C$_{19}$H$_{14}$F$_{6}$N$_{2}$ (P$\bar{1}$), at a pressure of 1 GPa / HSE06+D3 / longest C–neighbour distance in the first coordination sphere 1.507 Å / volume change -7.261 %
C$_{8}$H$_{14}$O$_{4}$ (P1) / rVV10 / longest C–neighbour distance in the first coordination sphere 1.542 Å
V3GaC (Cmcm), at 1.5 GPa / DFT-r2SCAN / longest C–neighbour distance in the first coordination sphere 2.022 Å / volume change -0.779 %
C$_{5}$H$_{6}$N$_{2}$O$_{5}$ (P$\bar{1}$), (001) in-plane biaxial strain of -2.4% / r2SCAN+D3(BJ) / longest C–neighbour distance in the first coordination sphere 1.493 Å / strain component in the direction normal to (001) 2.122 %
C$_{10}$H$_{10}$Br$_{2}$N$_{2}$ (P$\bar{1}$), at a pressure of 3 GPa / rVV10 / longest C–neighbour distance in the first coordination sphere 1.468 Å / volume change -13.92 %
C$_{11}$H$_{24}$Cl$_{6}$Ga$_{2}$Te$_{2}$ (P$\bar{1}$) / HSE06+D3 / longest C–neighbour distance in the first coordination sphere 1.519 Å
C$_{20}$H$_{14}$N$_{4}$ (P$\bar{1}$) / HSE06+D3 / longest C–neighbour distance in the first coordination sphere 1.435 Å
C$_{9}$H$_{5}$N (P$\bar{1}$), at a pressure of 1 GPa / r2SCAN+D3(BJ) / longest C–neighbour distance in the first coordination sphere 1.408 Å / volume change -7.649 %